Simulation summary

gas-phase dissociative electron attachment e⁻ + GaCl(OEt) → Ga(OEt) + Cl⁻ by r²SCAN-D4//ωB97X-D3(BJ) (remark: not checked against measurements) => thermochemical threshold at 0 K -1.19 eV
gas-phase dissociative ionization e⁻ + LaCl2(SMe) → LaCl2 + SMe⁺ + 2 e⁻ by ωB97M-V//ωB97X-D3(BJ) (remark: not checked against measurements) => thermochemical threshold at 0 K 12.99 eV
gas-phase dissociative electron attachment e⁻ + GaMe2(nPr) → GaMe(nPr)⁻ + CH3 by ωB97M-V//ωB97X-D3(BJ) (remark: not checked against measurements) => thermochemical threshold at 0 K 2.21 eV
gas-phase dissociative electron attachment e⁻ + AlMe2(iPr) → AlMe(iPr) + CH3⁻ by PBE0-D3(BJ)//ωB97X-D3(BJ) (remark: not checked against measurements) => thermochemical threshold at 0 K 3.44 eV
gas-phase dissociative electron attachment e⁻ + FeCp(SiH3)(CO)2 → Fe(SiH3)(CO)2 + Cp⁻ by r²SCAN-D4//ωB97X-D3(BJ) (remark: not checked against measurements; the double hybrid and the other functionals disagree; a ground state's spin is unsure) => thermochemical threshold at 0 K 2.64 eV
the gas-phase dissociative electron attachment e⁻ + Bi(SiH3) → Bi⁻ + SiH3 by ωB97M-V//ωB97X-D3(BJ) (remark: not checked against measurements) => thermochemical threshold at 0 K 0.93 eV
gas-phase dissociative ionization e⁻ + Ru(allyl)(CO)3 → Ru(allyl)(CO)2 + CO⁺ + 2 e⁻ by PBE0-D3(BJ)//ωB97X-D3(BJ) (remark: not checked against measurements) => thermochemical threshold at 0 K 15.20 eV
the gas-phase dissociative electron attachment e⁻ + MoCl2I → MoCl2 + I⁻ by CCSD(T)//ωB97X-D3(BJ) (remark: not checked against measurements) => thermochemical threshold at 0 K -0.33 eV
gas-phase dissociative electron attachment e⁻ + Si(NMe2)3(OEt) → Si(NMe2)2(OEt) + NMe2⁻ by r²SCAN-D4//ωB97X-D3(BJ) (remark: not checked against measurements) => thermochemical threshold at 0 K 3.48 eV
dissociative electron attachment to gas-phase TiF(OH)2 forming OH⁻ and TiF(OH) by B2GP-PLYP-D3(BJ)//ωB97X-D3(BJ) (remark: not checked against measurements) => thermochemical threshold at 0 K 3.39 eV
gas-phase EI fragmentation MoF2 + e⁻ → [MoF]⁺ + F + 2e⁻ by PBE0-D3(BJ)//ωB97X-D3(BJ) (remark: not checked against measurements) => thermochemical threshold at 0 K 13.16 eV
dissociative (e,2e) ionization of gas-phase FeF2(CO)4 to CO⁺ and neutral FeF2(CO)3 by r²SCAN-D4//ωB97X-D3(BJ) (remark: not checked against measurements; a ground state's spin is unsure) => thermochemical threshold at 0 K 15.09 eV
gas-phase ion-pair formation e⁻ + SeHMe → SeMe⁺ + H⁻ + e⁻ by ωB97M-V//ωB97X-D3(BJ) (remark: not checked against measurements) => thermochemical threshold at 0 K 11.21 eV
gas-phase dissociative ionization e⁻ + GaMe3(NMe3) → GaMe3 + NMe3⁺ + 2 e⁻ by B2GP-PLYP-D3(BJ)//ωB97X-D3(BJ) (remark: not checked against measurements) => thermochemical threshold at 0 K 8.65 eV
gas-phase dissociative electron attachment e⁻ + Co(CO)2(NO)(OH2) → Co(CO)(NO)(OH2)⁻ (as loosely held pieces) + CO by B2GP-PLYP-D3(BJ)//ωB97X-D3(BJ) (remark: not checked against measurements) => thermochemical threshold at 0 K 0.24 eV
dissociative (e,2e) ionization of gas-phase InCl2(OH2) to H2O⁺ and neutral InCl2 by PBE0-D3(BJ)//ωB97X-D3(BJ) (remark: not checked against measurements) => thermochemical threshold at 0 K 12.99 eV
gas-phase dissociative ionization e⁻ + MoCl3(OtBu) → MoCl2(OtBu) + Cl⁺ + 2 e⁻ by PBE0-D3(BJ)//ωB97X-D3(BJ) (remark: not checked against measurements) => thermochemical threshold at 0 K 16.40 eV
the gas-phase ion-pair formation e⁻ + Si(NMe2)(OMe)2 → Si(OMe)2⁺ + NMe2⁻ + e⁻ by CCSD(T)//ωB97X-D3(BJ) (remark: not checked against measurements) => thermochemical threshold at 0 K 10.04 eV
the gas-phase dissociative ionization e⁻ + Fe(C4H6) → Fe + 1,3-C4H6⁺ + 2 e⁻, ligand: butadiene by r²SCAN-D4//ωB97X-D3(BJ) (remark: not checked against measurements) => thermochemical threshold at 0 K 10.21 eV
dipolar dissociation (DD) channel e⁻ + CH2FCH2F → H⁻ + [CH2FCHF]⁺ + e⁻ (gas phase), parent molecule: 1,2-difluoroethane by CCSD(T)//ωB97X-D3(BJ) (remark: not checked against measurements) => thermochemical threshold at 0 K 12.02 eV
gas-phase dissociative electron attachment e⁻ + Zr(OiPr) → Zr⁻ + OiPr by CCSD(T)//ωB97X-D3(BJ) (remark: not checked against measurements; an atom's spin-orbit lowering may be too small) => thermochemical threshold at 0 K 4.75 eV
gas-phase dissociative ionization e⁻ + ZnMe(NCO) → Zn(NCO)⁺ + CH3 + 2 e⁻ by B2GP-PLYP-D3(BJ)//ωB97X-D3(BJ) (remark: not checked against measurements) => thermochemical threshold at 0 K 12.16 eV
gas-phase dissociative electron attachment e⁻ + ZnCl(NEtMe) → Zn(NEtMe)⁻ + Cl by CCSD(T)//ωB97X-D3(BJ) (remark: not checked against measurements) => thermochemical threshold at 0 K 3.32 eV
the gas-phase ion-pair formation e⁻ + HfF3Cl → HfF2Cl⁺ + F⁻ + e⁻ by B2GP-PLYP-D3(BJ)//ωB97X-D3(BJ) (remark: not checked against measurements) => thermochemical threshold at 0 K 11.51 eV